Calculated properties

r2SCAN gives Sn3LaBa4O12 [Im-3m] a formation enthalpy of -2.54 eV atom⁻¹. r2SCAN gives LaY2MgCo [P4/mmm] a formation enthalpy of 0.01 eV atom⁻¹. r2SCAN predicts that BaSi2 [P6/mmm] has a formation enthalpy of -0.39 eV atom⁻¹. When BaSi2 (Pnma) is measured, the formation enthalpy is -36.6 kcal/mol, or -0.529 eV/atom (298 K). r2SCAN+U gives La2Np2O9 [P-1] a formation enthalpy of -3.32 eV atom⁻¹. r2SCAN predicts that CaAlAtO6 [P-31c] has a formation enthalpy of -1.79 eV atom⁻¹. r2SCAN gives Au2PdSr3 [Cmmm] a formation enthalpy of -0.70 eV atom⁻¹. r2SCAN gives Pd15Mn4Mg [P4/mmm] a formation enthalpy of -0.38 eV atom⁻¹. r2SCAN+rVV10 gives AgNa2KBr4 [Cmcm] a formation enthalpy of -1.47 eV atom⁻¹.